Calculated properties

compound	symmetry	functional	remark	formation energy referenced to the F4̄3m phases of ZrNiBi and ZrCoBi [meV/atom]
Zr₄CoNi₃Bi₄	P4̄3m, #215	vdW-DF3-opt2	doubtful	-3.480